## monoclinic HfO2 (space group P21/c), interstitial H next to interstitial N, net spin 0 μB at charge +2 and 1 μB at charge +1, in a metastable form at charge +1
DD-r²SCAN results
remark: one charge is never the lowest (negative U); from an extrapolated curve; such values missed their lab check
Franck–Condon shift dFC in charge state +1, from the geometry of charge state +2: 1.00 eV
HR factor, q = +1, starting at the q = +2 geometry: 26